First-principles data

interstitial O in amorphous In-Ga-Zn oxide (In:Ga:Zn = 10:1:1), at a site where it rests at charge 0 as a peroxide ion, with O bonded to Zn at 2.00 Å, In at 2.14 Å, and O bonded to In at 2.17 Å, In at 2.41 Å
functional: HSE06 (relaxed in HSE06)
remark: a learned potential made the glass; not checked against measurements, and a related check on crystals missed; one site in one model
(2-/0) CTL above the VBM: 1.49 eV

α-cristobalite SiO2(101) with 4.9 single Si-OH groups per nm², etch step (*O)3Si(OH) + HF(g) + MeOH(g) → (*O)3SiF + CH3OH(g) + H2O(g) (HF replacing OH, with MeOH as the proton's relay), 1.63 nm² surface cell
functional: rev-vdW-DF2//r²SCAN+rVV10
remark: r2SCAN+rVV10 missed its lab check on barriers
E_a from the adsorbed state: 0.89 eV
energy of the transition state relative to the isolated reactants: -0.45 eV
E_TS − E_products(ads): 0.89 eV
effective barrier including desorption, defined as the largest rise from any state to a later state: 1.04 eV

tantalum metal (Ta) (Im-3m, cubic), large island of monatomic height on the (110) surface, unreconstructed surface, 2D Wulff shape from step edges parallel to [1-10], [1-11] and [001], T = 0 K
functional: GGA-PBEsol
remark: the same calculation in r2SCAN+rVV10 missed its lab check
greatest island width divided by narrowest island width: 1.38
proportion of the island's total edge length in steps running along [1-10]: 12 %
proportion of the island's total edge length in steps running along [1-11]: 46 %
proportion of the island's total edge length in steps running along [001]: 41 %

gaseous WH⁻, anion of: tungsten monohydride
functional: ωB97M-V//ωB97X-D3(BJ)
multiplicity of the most stable spin state: 5

gas-phase reaction ZnMe(OEt) → ZnMe(OH) + C2H4
functional: PBE0-D3(BJ)
absolute value of the TS imaginary frequency: 1515 cm^-1
d(C-H) of the breaking bond in the transition state: 1.568 Å
d(O-C) of the breaking bond in the transition state: 1.672 Å
interatomic distance between oxygen and hydrogen in the transition state, for the bond that forms: 1.133 Å

hydrogenated amorphous silicon carbon nitride (SiCN:H) with 39 at.% H (model composition Si36N22C28H54), reaction Si-N + H2 → Si-H + H-N of one molecule with one Si-N bond, 3 typical bonds, averaged
functional: PBE0-D3(BJ) on r²SCAN+rVV10 geometries
remark: the same calculation in r2SCAN+rVV10 missed its lab check on reaction energies; the glass is a bond-switching model
net reaction energy E_rxn (reference: molecule in vacuum and empty glass matrix, negative values favorable): 1.04 eV

AcBbA BcCaB-stacked α-In2Se3 bilayer with the fourfold-coordinated sides facing inward, under a normal load of 1 GPa, stacking sequence read from the bottom, uppercase = anion
functional: HSE06 on r²SCAN+rVV10 geometries
remark: not checked against measurements; a layer's own planes slip at some shifts, so it may keep its form only by symmetry
average electrostatic potential at the top-layer atoms relative to the bottom-layer atoms: -0.4 mV

gallium(III) nitride (GaN) (P63mc, hexagonal), Ga-site Si at an a-type TED, Burgers vector 1/3⟨11-20⟩, line along [0001], glide plane (1-100), core structure: 8 ring, one defect per 10.4 Å of line
functional: dielectric-dependent r²SCAN hybrid on r²SCAN geometries
remark: the same calculation in r2SCAN missed its lab check in Si; the clean core has a lower form, which was corrected for
binding energy to the dislocation in charge state +1 (positive = attractive): 1.11 eV

amorphous TiO2 with 4.1×10¹⁴ OH/cm², HfCl4 adsorbed on a full inhibitor layer of butanethiol (bound by BuSH + OH* → C4H9S* + H2O; 2.7 per nm²), 1.46 nm² supercell
functional: ωB97M-V//r²SCAN+rVV10
remark: not checked against measurements; one patch of a glass that a learned potential made
E_ads of the molecule (negative = bound): -2.22 eV

the aqueous oxidation of the Ge-Ge bond of Ge(GeH3)2(OH)-GeH3 (a cluster model of germanium) by peracetic acid, 3 further explicit waters, etchant at 1 mol/L, one-step oxidation
functional: LC-ωPBE-D3(BJ)/SMD//B3LYP-D4
remark: this method missed its lab check; B3LYP-D4 and ωB97M-V disagree, so the saddle may be misplaced; ωB97M-V's barriers for Ge and SiGe are far above those from measured etch rates
ΔG‡ at 25 °C (maximum rise in G from the reactants or any prior minimum): 157.0 kJ mol⁻¹
log10 of the per-bond transition state theory rate in s⁻¹ at 25 °C in 1 M etchant: -14.7

polar orthorhombic (Pca21) ZrO2 with B on 12.5% of the cation sites and compensating vacancies on 3.12% of the O sites, fully relaxed, single Zr28B4O62 SQS
functional: DFT-LDA
remark: the polar phase is strongly distorted
mean strain-clamped static permittivity, electronic plus ionic: 23.9
static dielectric constant along the long a axis at fixed strain: 19.8
κ along b (static, fixed strain): 23.1
ε_c at fixed strain (static, polar axis): 28.8

B2 adsorbate on Mo(321)
functional: RPBE//rev-vdW-DF2
remark: the same calculation in rev-vdW-DF2 missed its lab check
formation energy w.r.t. BH3(g) + H2(g): -2.42 eV